Simulation summary

wurtzite AlN (P63mc), Sc on Al's site next to interstitial N, charge -3
functional: r2SCAN
⟨q_Bader⟩ over 2 N atoms at 2.9 Å from the defect centre: -2.30 e
Bader charge on a single Al atom at 3.0 Å from the defect centre: 2.42 e
Bader charge on a single N atom at 3.0 Å from the defect centre: -2.36 e
Bader charge on a single Al atom at 3.3 Å from the defect centre: 2.40 e
⟨q_Bader⟩ over 2 N atoms at 3.4 Å from the defect centre: -2.39 e
⟨q_Bader⟩ over 2 Al atoms at 3.5 Å from the defect centre: 2.39 e